Simulation summary

According to r²SCAN, TmLaO₃(010) [Pnma] (a half layer of LaO termination above O, from the bulk band edges) (remark: 4f levels left out) has an ionisation energy of 4.13 eV.
According to DD-RSH-CAM, Li on Cd's site in CdZn4Se5 [I-4m2] (remark: further charges may be stable) has a trap level Et − Ev (+1/-1) of 0.26 eV and a trap depth Ec − Et (+1/-1) of 2.44 eV.